## c-Si, Sc at an interstitial site (Scᵢ), charge 0, spin 3/2, about Td symmetry, nucleus: Si with 4 Si at 2.35 Å, 9.73 Å from the atom with the most spin, mean of 12 alike
HSE results
remark: the ground state is unsure; sensitive to the k-mesh; the isotropic part lacks core polarization
weakest principal silicon-29 hyperfine coupling: -3.29 MHz
middle principal silicon-29 HFC value by magnitude: -3.38 MHz
²⁹Si principal hyperfine coupling constant of largest magnitude: -3.48 MHz